Calculated properties

Crystal & Symmetry & Case & Method & Remark & Result \\
\hline
monoclinic HfO2 & P2_1/c, monoclinic & complex formed by a Si substitutional on Hf and F at an interstitial site (Si(Hf)–F(i)) & hybrid DFT (HSE06) & Si_Hf–F_i(+2) can rearrange into a lower defect; Si_Hf–F_i can rearrange into a lower defect; the host may rearrange around Si_Hf–F_i(+2); F_i(+1) can rearrange into a lower defect; F_i can rearrange into a lower defect & binding energy E_b (positive = bound) for Si(Hf) (q = +1) + F(i) (q = +1) ⇌ (Si(Hf)-F(i)) (q = +2) 0.32 eV \\
Ba3ZrS5 & I4/mcm, tetragonal & (112) slab, top layer half a layer of Ba4S2, then 2 S, from the bulk band edges & r2SCAN+rVV10 & - & ionisation energy 3.60 eV \\
Pd5ZnP & P4/mmm, tetragonal & (100) slab, top layer half a layer of Pd2Zn, then Pd3P & DFT (r2SCAN) & - & directionally averaged tensile surface stress 1.3 N/m \\
ordered Mg0.4Zn0.6Se0.2S0.8 & I-4m2, tetragonal & S on the Se site (S(Se)) & DD-RSH-CAM & further charges may be stable & (2+/0) CTL above the VBM 0.02 eV; (2+/0) CTL below the CBM 4.23 eV \\
Co2MnGa0.75Sb0.25 & Fm-3m, cubic & disordered solid solution & DFT (r2SCAN) & - & average magnitude of the local Co spin moment (atomic spheres) 0.97 μB; average magnitude of the local Mn spin moment (atomic spheres) 3.11 μB; average magnitude of the local Ga spin moment (atomic spheres) 0.07 μB \\
La3GaO6 & Cmc2_1, orthorhombic & Zr substitutional on La (Zr(La)), on the 4a site, fractional coordinates 0, 0.11, 0 & hybrid DFT (HSE06) & - & (+/−) CTL above the VBM 4.22 eV; (+/−) CTL below the CBM 1.26 eV \\
hexagonal Ge2Sb2Te5 & P-3m1 & Ge and Sb on each other's sites, charge: 0 & r2SCAN+rVV10 & - & close anti-site pair energy -0.17 eV \\
Cu3AsS4 & P-43m, cubic & (110) slab, top layer Cu2S2, then CuAsS2 & DFT (r2SCAN) & - & workfunction 5.60 eV \\
SnSbSe3 & P2_1/m, monoclinic & (10-1) slab, top layer Se, then Sn & r2SCAN+rVV10 & - & change in distance of the outermost Se atoms from the slab midplane on relaxation 0.01 angstrom \\
Nb5Ga & Cmmm, orthorhombic & (010) slab, top layer Nb, then Nb and Nb & DFT (r2SCAN) & - & workfunction 4.58 eV \\
BaGaN & Pmma & - & r2SCAN+rVV10 & - & shortest interlayer contact distance d_min 3.84 angstrom \\
chalcopyrite MgSiP2 & - & Si on the Mg site (Si(Mg)) & r2SCAN with HSE06 band edges & further charges may be stable & no. of unpaired electrons for defect charge +2 0.00; no. of unpaired electrons for defect charge +1 1; no. of unpaired electrons for defect charge 0 0.00 \\
ordered ZnTe0.2Se0.8 & I-4m2, tetragonal & Se on the Zn site (Se(Zn)), 4e (0, 0, 0.19), under optimal growth conditions for forming this defect & r2SCAN with HSE06 band edges & - & defect formation energy ΔH_D,q (q = +2, E_F = E_V) 1.83 eV; defect formation energy ΔH_D,q (q = +1, E_F = E_V) 1.89 eV; defect formation energy ΔH_D,q (q = 0, E_F = E_V) 2.25 eV; defect formation energy ΔH_D,q (q = -1, E_F = E_V) 4.02 eV; defect formation energy ΔH_D,q (q = -2, E_F = E_V) 5.46 eV \\
Mg2CoRh5B2 & P4/mbm, tetragonal & (110) slab, top layer half a layer of Co, then MgRh2 & DFT (r2SCAN) & - & change in distance of the outermost Co atoms from the slab midplane on relaxation -0.10 angstrom \\
SrLaAgSe2S & Cmcm, orthorhombic & Cd substitutional on Ag (Cd(Ag)), at the defect's most favorable μ limit & r2SCAN+rVV10 with HSE06 band edges & further charges may be stable & midgap formation energy 0.87 eV \\
ordered In0.5Al0.5N & I-42d, tetragonal & Sn substitutional on In (Sn(In)) & hybrid DFT (HSE06) & - & (+/0) CTL above the VBM 2.51 eV; (+/0) CTL below the CBM 0.03 eV \\